[rev-vdW-DF2] reaction RuH* → Ru* + H* on Ru/Si-terminated CsCl-type RuSi(110): stretched Ru-H bond length in the TS geometry (bond breaking) = 2.03 Å, abs(ν_imag) at the TS, rigid slab = 105 1/cm, total net Bader charge of the adsorbed species in the TS geometry = -0.77 e, ZPE(TS) − ZPE(reactant state) = -0.08 eV
[rev-vdW-DF2] the reaction RuH(PF3)3* → Ru(PF3)3* + H* on Al-terminated RuAl(100): stretched Ru-H bond length in the TS geometry (bond breaking) = 2.02 Å, abs(ν_imag) at the TS, rigid slab = 953 1/cm, total net Bader charge of the adsorbed species in the TS geometry = -1.87 e, ZPE(TS) − ZPE(reactant state) = -0.09 eV